According to DFT-PBEsol, Au4InBi [R3] has a unit cell dimension a of 5.557 angstrom, a unit-cell edge length c of 13.57 angstrom, a mass density of 15.26 g/cm³, a mean nearest-neighbour distance of 2.860 angstrom and a minimum first-shell distance around In of 3.002 angstrom.

According to DFT-PBE, PrMn₈Co₄ [I4/mmm, #139] has a unit cell dimension a of 8.404 angstrom and a unit-cell edge length c of 4.703 angstrom.

At the DFT-PBE level, TiNiSi [F-43m] shows a unit cell dimension a of 5.575 angstrom, a mass density of 5.162 g/cm³, a mean nearest-neighbour distance of 2.414 angstrom, a minimum first-shell distance around Si of 2.414 angstrom and a maximum distance from Si to its first-shell neighbors of 2.414 angstrom.

According to DFT (r2SCAN), Ga₄Al₃As₇ [Cm, #8] (ordered Cm structure with 48% unlike-atom pairs) has a unit cell dimension a of 17.46 angstrom, a b-axis length of 4.014 angstrom, a unit-cell edge length c of 9.821 angstrom, a mass density of 4.599 g/cm³, a mean nearest-neighbour distance of 2.454 angstrom and a β angle of the conventional unit cell of 112.0 deg.

At the DFT (r2SCAN) level, 4H-SiC shows a unit cell dimension a of 3.077 angstrom, a unit-cell edge length c of 10.07 angstrom, a mass density of 3.225 g/cm³ and a mean nearest-neighbour distance of 1.884 angstrom. In the lab, SiC (P63mc) shows a = 3.073, c = 10.115 Å (4H) and a density of 3.2 g/cm³ (4-layer polytype, ceramic, sintered, mixed 4H/6H, powder with 1.69 wt% O).

At the DFT-PBEsol level, NaSbHf₂O₆ [I4̄2m, #121] shows a unit cell dimension a of 5.579 angstrom, a unit-cell edge length c of 8.203 angstrom, a mass density of 7.775 g/cm³ and a mean nearest-neighbour distance of 2.143 angstrom.

According to PBE+U, GdAu₄Si₂ [P4₂/mmc, #131] has a unit cell dimension a of 4.368 angstrom and a unit-cell edge length c of 27.51 angstrom.

At the DFT-PBEsol level, SrCuFeO₃ [P2/m, #10] shows a unit cell dimension a of 5.758 angstrom, a b-axis length of 3.425 angstrom, a unit-cell edge length c of 8.736 angstrom, a mass density of 5.155 g/cm³, a mean nearest-neighbour distance of 1.934 angstrom and a β angle of the conventional unit cell of 107.5 deg.

At the DFT-PBE level, In₂AlSb₃ [P3m1, #156] shows a unit cell dimension a of 4.595 angstrom, a unit-cell edge length c of 22.53 angstrom, a mass density of 5.013 g/cm³ and a mean nearest-neighbour distance of 2.781 angstrom.

According to rev-vdW-DF2, CuBiH₄ [Cmmm, #65] has a unit cell dimension a of 6.310 angstrom, a b-axis length of 7.033 angstrom, a unit-cell edge length c of 3.045 angstrom, a mass density of 6.798 g/cm³, a mean nearest-neighbour distance of 1.770 angstrom and a minimum first-shell distance around Cu of 1.607 angstrom.

At the rev-vdW-DF2 level, BN [P6̄m2, #187] (relaxed from P6̄m2) shows a unit cell dimension a of 2.511 angstrom, a unit-cell edge length c of 6.477 angstrom, a mass density of 2.331 g/cm³, a mean nearest-neighbour distance of 1.449 angstrom and a min. NN distance for B of 1.449 angstrom. Experiment gives it a = 2.504, c = 6.661 Å (α, hexagonal). Experiment gives BN (cubic (c-BN), F-43m) a density of 3.49 g/cm³.

At the DFT-PBE level, hexagonal LaCl₃ shows a unit cell dimension a of 7.597 angstrom, a unit-cell edge length c of 4.373 angstrom, a mass density of 3.727 g/cm³ and a mean nearest-neighbour distance of 2.957 angstrom. Experimentally, it has a = 7.483, c = 4.364 Å (hexagonal) and a density of 3842 kg/m³, or 3.842 g/cm³ (298 K).

According to DFT-PBEsol, K₂CoTiO₄ [Pmm2, #25] (at p = 8 GPa) has a unit cell dimension a of 2.913 angstrom, a b-axis length of 4.418 angstrom, a unit-cell edge length c of 6.882 angstrom, a mass density of 4.669 g/cm³, a mean nearest-neighbour distance of 2.042 angstrom and a minimum first-shell distance around K of 2.379 angstrom.

At the DFT-PBE level, Ba₄BiSb [I4mm, #107] shows a unit cell dimension a of 5.337 angstrom, a unit-cell edge length c of 19.16 angstrom, a mass density of 5.355 g/cm³ and a mean nearest-neighbour distance of 3.602 angstrom.

According to DFT-PBE, InGa₂AlO₆ [Cm, #8] (uniaxial [001] strain of +2%) has a unit cell dimension a of 12.47 angstrom, a b-axis length of 3.127 angstrom, a unit-cell edge length c of 6.105 angstrom, a mass density of 5.424 g/cm³, a mean nearest-neighbour distance of 1.907 angstrom and a minimum first-shell distance around Ga of 1.857 angstrom.

According to DFT (r2SCAN), rock-salt RbBr [Fm3̄m, #225] (at p = 2 GPa) has a unit cell dimension a of 6.682 angstrom, a mass density of 3.682 g/cm³, a mean nearest-neighbour distance of 3.341 angstrom, a minimum first-shell distance around Br of 3.341 angstrom, a maximum distance from Br to its first-shell neighbors of 3.341 angstrom and a volume strain εV of -10.23 %. Measurements on RbBr (Fm-3m) at ambient pressure find a density of 3.35 g/cm³ (single crystal, 300 K). Measurements on RbBr (rock-salt, Fm-3m) at ambient pressure find a = 6.85 Å (298 K).

At the DFT-PBEsol level, Ta₂O₅ [I4/mmm, #139] (at p = 6 GPa) shows a unit cell dimension a of 5.225 angstrom, a unit-cell edge length c of 9.315 angstrom, a mass density of 5.770 g/cm³, a mean nearest-neighbour distance of 1.885 angstrom, a minimum first-shell distance around O of 1.857 angstrom and a maximum distance from O to its first-shell neighbors of 1.907 angstrom. When Ta2O5 (phase not stated) at ambient pressure is measured, the density is 8.2 g/cm³ (given as specific gravity).

At the DFT-PBEsol level, PbBrI [F4̄3m, #216] (at p = 4 GPa) shows a unit cell dimension a of 7.306 angstrom, a mass density of 7.053 g/cm³, a mean nearest-neighbour distance of 3.163 angstrom and a ⟨d⟩ from the Pb site to its 8 NNs of 3.163 angstrom.

At the PBE+D3(BJ) level, MgZnCl4 [P2/m] shows a unit cell dimension a of 5.831 angstrom, a b-axis length of 3.583 angstrom, a unit-cell edge length c of 6.199 angstrom, a mass density of 2.968 g/cm³, a mean nearest-neighbour distance of 2.479 angstrom and a β angle of the conventional unit cell of 90.14 deg.

At the DFT-PBE level, IrNiGe₂ [Pmn2₁, #31] (biaxial ε∥ = +1%, (001) plane) shows a unit cell dimension a of 3.665 angstrom, a b-axis length of 5.443 angstrom, a unit-cell edge length c of 6.077 angstrom, a mass density of 10.85 g/cm³, a mean nearest-neighbour distance of 2.434 angstrom and a minimum first-shell distance around Ir of 2.436 angstrom.

At the DFT-PBEsol level, CrCdSTe [P3m1, #156] (uniaxial [11̄00] strain of -0.5%) shows a unit cell dimension a of 3.798 angstrom, a unit-cell edge length c of 6.717 angstrom, a mass density of 6.391 g/cm³, a mean nearest-neighbour distance of 2.628 angstrom, a minimum first-shell distance around Te of 2.723 angstrom and a maximum distance from Te to its first-shell neighbors of 3.072 angstrom.

According to PBE+U, Fe2AlF9 [P-3m1] has a unit cell dimension a of 5.387 angstrom and a unit-cell edge length c of 6.610 angstrom.

According to rev-vdW-DF2, ordered Sn₀.₅Ge₀.₅O [P4/nmm, #129] has a unit cell dimension a of 3.730 angstrom, a unit-cell edge length c of 9.223 angstrom, a mass density of 5.782 g/cm³, a mean nearest-neighbour distance of 2.165 angstrom, a minimum first-shell distance around O of 2.111 angstrom and a maximum distance from O to its first-shell neighbors of 2.218 angstrom.

At the PBE+D3(BJ) level, ordered GaTe₀.₅Se₀.₅ [R3m, #160] (biaxial ε∥ = -2%, (0001) plane) shows a unit cell dimension a of 3.859 angstrom, a unit-cell edge length c of 24.61 angstrom, a mass density of 5.429 g/cm³, a mean nearest-neighbour distance of 2.500 angstrom, a minimum first-shell distance around Te of 2.619 angstrom and a maximum distance from Te to its first-shell neighbors of 2.619 angstrom.